5-layer stack of BN in Ab Ca Bc Ab Ba stacking, stacking order: bottom → top, anions: uppercase by HSE06 on r2SCAN+rVV10 geometries (remark: not checked against measurements) -> mean on-site electrostatic potential of layer 2 with respect to that of layer 1 (layers labeled from the bottom) -91.2 mV, mean on-site electrostatic potential of layer 3 with respect to that of layer 2 (layers labeled from the bottom) -116.8 mV, mean on-site electrostatic potential of layer 4 with respect to that of layer 3 (layers labeled from the bottom) -117.0 mV, mean on-site electrostatic potential of layer 5 with respect to that of layer 4 (layers labeled from the bottom) -22.5 mV
3L WS2 (AbA BaB AbA), stacking order: bottom → top, anions: uppercase by optB86b-vdW (remark: not checked against measurements) -> mean on-site electrostatic potential of layer 2 with respect to that of layer 1 (layers labeled from the bottom) 7.0 mV, mean on-site electrostatic potential of layer 3 with respect to that of layer 2 (layers labeled from the bottom) -7.0 mV
4-monolayer-thick WSe2 film stacked AbA/BcB/CbC/BaB from bottom to top, stacking order: bottom → top, anions: uppercase by optB86b-vdW (remark: not checked against measurements) -> mean on-site electrostatic potential of layer 2 with respect to that of layer 1 (layers labeled from the bottom) -40.1 mV, mean on-site electrostatic potential of layer 3 with respect to that of layer 2 (layers labeled from the bottom) -1.6 mV, mean on-site electrostatic potential of layer 4 with respect to that of layer 3 (layers labeled from the bottom) -57.5 mV
a 5-layer stack of MoS2 in AbA BcB CaC BcB CaC stacking, sites lettered from the bottom, anions in capitals by rev-vdW-DF2 (remark: not checked against measurements) -> mean on-site electrostatic potential of layer 2 with respect to that of layer 1 (layers labeled from the bottom) -52.9 mV, mean on-site electrostatic potential of layer 3 with respect to that of layer 2 (layers labeled from the bottom) -61.3 mV, mean on-site electrostatic potential of layer 4 with respect to that of layer 3 (layers labeled from the bottom) 60.0 mV, mean on-site electrostatic potential of layer 5 with respect to that of layer 4 (layers labeled from the bottom) -70.0 mV
a 3-layer stack of MoSe2 in AbA CaC AbA stacking, sites lettered from the bottom, anions in capitals by DFT (LDA) (remark: not checked against measurements) -> mean on-site electrostatic potential of layer 2 with respect to that of layer 1 (layers labeled from the bottom) 78.3 mV, mean on-site electrostatic potential of layer 3 with respect to that of layer 2 (layers labeled from the bottom) -78.3 mV
a 3-layer stack of GaSe in AbbA BccB CbbC stacking, sites lettered from the bottom, anions in capitals by DFT (LDA) (remark: not checked against measurements) -> mean on-site electrostatic potential of layer 2 with respect to that of layer 1 (layers labeled from the bottom) -23.4 mV, mean on-site electrostatic potential of layer 3 with respect to that of layer 2 (layers labeled from the bottom) -8.3 mV